Simulation summary

We ran r2SCAN+D3(BJ) on neutral antisite tantalum on the tungsten sublattice (site 2 of 2) in TaW3Se8 (tantalum tungsten selenide) (Imm2) (24-site supercell, all Δμ = 0 relative to the elemental phases) and found that its defect formation energy is -0.86 eV. When iron substituting for ruthenium in Ta6CrRu intermetallic (I4/mmm) (substituted fraction x = 1/4) is calculated with DFT-HSE06, the density of states within about 0.4 eV of the Fermi level is 0.545 states/eV per atom. When IrNi6Ag (Fmmm) is calculated with DFT-PBEsol, the volume is 11.7 Å³ per atom. When MgVO3 (Cmcm) is calculated with HISS, the theoretical widest gap near the Fermi level is 5.419 eV, the theoretical gap between filled and empty levels is 5.419 eV and the largest spin moment on one atom is 0.782 μB. When a neutral Ba vacancy in BaCaZn2Sn2 (P-3m1) (24-atom cell) is calculated with r2SCAN+SOC (remark: doubtful), the density of states within about 0.4 eV of the Fermi level is 0.388 states/eV per atom. When TaPt2SSe5 (P3m1) is calculated with rVV10, the density of states within about 0.4 eV of the Fermi level is 0.311 states/eV per atom. When the (001) face of SnS (stannous sulfide) (P4/nmm) (17.2-Å-thick slab) is calculated with MACE-MPA-0 (machine-learned potential), the surface energy is -0.11 J/m². We ran DFT-PBEsol on N2SbU2(101) (I4/mmm) (7.3-Å-thick slab) and found that its density of states within about 0.2 eV of the Fermi level is 1.668 states/eV per atom, its spin polarisation near the Fermi level is 99.12 % and its largest spin moment on one atom is 1.251 μB.